{"formula": "PdCo", "sg": "P-6m2", "xc": "DFT-r2SCAN", "density of electronic states g(E) within roughly 0.2 eV on either side of the Fermi level [states/eV per atom]": 0.849, "DOS spin polarization near E_F [%]": -68.85, "largest local spin magnetic moment μ_spin [μ_B]": 2.224, "experiment": "PdCo (phase not stated): ordered moment 1.97 μB (for Co, neutron diffraction)"}